Simulation summary

Q: What does r2SCAN, of the electrons alone give for the thallium lanthanum cadmium selenide TlLaCdSe3 [R3m]?
A: The refractive index n is 2.646 and the optical anisotropy Δn is 0.003.

Q: What does r2SCAN, of the electrons alone, at long wavelengths give for the neodymium titanium niobium oxide NdTiNbO6 [Pna2_1]?
A: The refractive index n is 2.324 and the optical anisotropy Δn is 0.180.

Q: What does r2SCAN, of the electrons alone give for calcite-type gallium borate?
A: The refractive index n is 1.859 and the optical anisotropy Δn is 0.092.

Q: What does r2SCAN, of the electrons alone, at long wavelengths give for the sodium lead tin fluoride Na2PbSnF6 [R3]?
A: The refractive index n is 1.649 and the optical anisotropy Δn is 0.003.